Computed values

| Compound | System | Functional | Remark | Change in the barrier to electrons at the gate electrode (positive when the effective work function goes up) [eV] |
|---|---|---|---|---|
| N vacancy in a TiN(111)/amorphous HfO₂/TiN(111) stack with 5.2 more O per nm² | 3.6 Å inside the electrode from interface 1, at a site bonded to 6 Ti, 8.6×10¹³ per cm² | HSE06 | one site in one model; run without spin; only its sign was checked against measurements | -0.02 |